DFT results

Q: What does ωB97M-V/SMD//B3LYP-D4 with no outer waters give for [Ni(C3H2O4)2(H2O)2]2- in aqueous media (octahedral, triplet, ligand bound by 4 carboxyl O; ligand, in any protonation state: malonate)?
A: The intrinsic atomic orbital partial charge on nickel is 1.37 e, the mean intrinsic atomic orbital charge per malonate ligand is -1.76 e, the mean IAO charge of the aqua ligands is 0.07 e, the maximum hydrogen IAO charge is 0.427 e and the spin density condensed to the nickel atom is 1.76.

Task: estimate the rev-vdW-DF2 result for the reaction Ru(PhEt)(chd)* → Ru(chd)* + PhEt* on Ru(0001) precovered with 5.0 O per nm² (1.59 nm² cell, PhEt: ethylbenzene, chd: 1,3-cyclohexadiene) (remark: this method missed its lab check on clean surfaces' barriers; the clean surface's value is doubtful; DFT didn't follow the whole path; the saddle is mainly another motion than the bond's breaking).
Answer: transition-state energy relative to that on the clean surface, both referenced to the gas phase -0.21 eV

Q: What does rev-vdW-DF2 give for Ta(CH3)Br4* dissociation to TaBr4* + CH3* on Al3Ta(110)-Al (remark: this method missed its lab check)?
A: The reaction barrier measured from the adsorbed reactant is 0.30 eV.

Q: What does transition-state theory on HSE06-D3(BJ)//r2SCAN+rVV10 with a ωB97M-V cluster correction give for the etch step (*O)SiF3 + MeOH(g) → *OH + SiF3(OCH3)(g) (MeOH breaking the last Si-O back bond; once the site has reacted with 1 HF) on α-quartz SiO2(0001) with 9.7 geminal silanols per nm² (1.44 nm² cell) (remark: r2SCAN+rVV10 missed its lab check on barriers)?
A: The log10 of the reaction rate per free site in s⁻¹ from the gas phase at 1 Torr and 25 °C is -10.3, the log10 of the reaction rate per free site in s⁻¹ from the gas phase at 1 Torr and 250 °C is -5.7, the log10 of the reaction rate per free site in s⁻¹ from the gas phase at 1 Torr and 600 °C is -3.0, the log10 of the elementary-step rate constant in s⁻¹ from the adsorbed state at T = 25 °C is -7.2, the log10 of the elementary-step rate constant in s⁻¹ from the adsorbed state at T = 250 °C is 1.8 and the log10 of the elementary-step rate constant in s⁻¹ from the adsorbed state at T = 600 °C is 6.6.

Task: estimate the r2SCAN with semicore states result for a Ga atom (bonded to 4 O at 1.79 to 1.89 Å) in amorphous phase of In-Ga-Zn-O with 2:1:2 cation stoichiometry (defect-free quenched configuration #4) (remark: such values missed their lab check; a learned potential made the glass).
Answer: ⁷¹Ga quadrupolar coupling constant C_Q 15.6 MHz

Q: What does harmonic transition-state theory on RPBE//rev-vdW-DF2 give for the elementary step *HCHO → *HCO + *H on the Ni/Si-terminated (010) facet of NiSi in the cell setting with b < a < c?
A: The log₁₀ of the forward rate constant kf (s⁻¹) at 200 °C is 3.5, the log₁₀ of the forward rate constant kf (s⁻¹) at 300 °C is 5.1, the log₁₀ of the forward rate constant kf (s⁻¹) at 400 °C is 6.3, the log10 kb (s⁻¹ per site, unit coverages) at 300 °C is 8.1 and the common logarithm of the reaction probability per molecule striking the surface from the gas at 300 °C is 0.0.

Task: estimate the r2SCAN+rVV10 result for Co-substituted m-phase Hf0.5Zr0.5O2 (P21/c) with a Co cation fraction of 3.12% and a compensating O-vacancy fraction of 1.56% (relaxed lattice parameters and positions (zero stress), one Zr16Hf15CoO63 SQS, no configurational averaging).
Answer: εr^S (static, mean) 18.2, lowest principal clamped static permittivity ε^S 15.1, middle eigenvalue of the static dielectric tensor at fixed strain 19.2 and maximum principal static dielectric constant, strain-clamped 20.4

Task: estimate the LAK on r2SCAN geometries result for a Zn atom (bonded to 4 O at 1.91 to 2.03 Å) in amorphous phase of In-Ga-Zn-O with 1:1:2 cation stoichiometry (defect-free quenched configuration #5) (remark: such values missed their lab check; a learned potential made the glass).
Answer: ⁶⁷Zn quadrupolar coupling constant C_Q 18.1 MHz

Q: What does B2GP-PLYP-D3(BJ)//ωB97X-D3(BJ) give for the gas-phase dissociative electron attachment e⁻ + Al(C5Me5)Me2 → Al(C5Me5)Me + CH3⁻ (remark: not checked against measurements)?
A: The thermochemical threshold at 0 K is 3.27 eV.

Q: What does scalar-relativistic PBE0 give for an isolated pair of neutral Ne and Se atoms (lowest electronic state found, relative to the separate atoms) (remark: not checked against measurements)?
A: The interaction potential at an internuclear distance of 1 Å is 51.69 eV, the interaction potential at an internuclear distance of 1.1 Å is 32.03 eV, the interaction potential at an internuclear distance of 1.2 Å is 20.34 eV, the interaction potential at an internuclear distance of 1.3 Å is 13.25 eV, the interaction potential at an internuclear distance of 1.4 Å is 8.876 eV and the interaction potential at an internuclear distance of 1.5 Å is 6.135 eV.

Task: estimate the ωB97M-V//ωB97X-D3(BJ) result for the gas-phase dissociative electron attachment e⁻ + GaH3(NMe3) → GaH2(NMe3)⁻ + H (remark: not checked against measurements).
Answer: thermochemical threshold at 0 K 3.01 eV

Q: What does r²SCAN give for monoclinic P21/c ZrO2 with 3.12% Si substitution on the cation sublattice and 1.56% uncompensated vacancies on the O sublattice (relaxed lattice parameters and positions (zero stress), one Zr31SiO63 SQS, no configurational averaging) (remark: not checked against measurements)?
A: The εr^S (static, mean) is 19.5, the orientationally averaged ε∞ is 4.97, the lowest principal clamped static permittivity ε^S is 16.3, the middle eigenvalue of the static dielectric tensor at fixed strain is 20.0 and the maximum principal static dielectric constant, strain-clamped is 22.2.

Task: estimate the HSE06 on r2SCAN+rVV10 geometries result for cation-deficient wurtzite ZnO with 2.08% of cation sites vacant to compensate In on 4.17% of cation sites (stress-free, one Zn45In2O48 SQS, homogeneous ferroelectric reversal along the path through the layered-hexagonal nonpolar reference).
Answer: calculated band gap Eg (at the transition state) 2.54 eV

Task: estimate the r2SCAN-D4/SMD//B3LYP-D4 result for the aqueous oxidation of the Si-H bond of Si(OSiH3)2(SiH3)-H (a cluster model of silicon's native oxide) by HO2⁻ (3 further explicit waters, etchant at 1 mol/L, multistep oxidation) (remark: this method missed its lab check; no saddle was found, so a constrained structure stands in for it; in ωB97M-V/SMD it lies below a neighboring minimum, so is no barrier from that side).
Answer: Gibbs free energy of the first transition state (Si-O bond formation) relative to the separated reactants at 25 °C 19.7 kJ/mol

Task: estimate the PBEsol on HSE06 geometries result for Hf_i in monoclinic hafnium(IV) oxide in P21/c (charge +1, spin 1/2, about C1 symmetry, nucleus: O with 4 Hf at 2.11 to 2.25 Å, 2.24 Å from the atom with the most spin).
Answer: isotropic hyperfine interaction with the oxygen-17 nucleus -4.96 MHz, anisotropic ¹⁷O hyperfine coupling constant b (A∥ = a + 2b) -2.10 MHz, ¹⁷O quadrupolar coupling constant CQ 1.98 MHz and spin density integrated over the atom's Voronoi cell 0.038 electrons

Task: estimate the r2SCAN+rVV10 result for C2H4 at the β-Si3N4(0001) surface with F and NH densities of 6.0 and 6.0 per nm² (undissociated, 0.67 molecules/nm²).
Answer: Bader charge on the adsorbate (net, positive for electron loss) 0.03 e and vacuum level shift upon adsorption -0.05 eV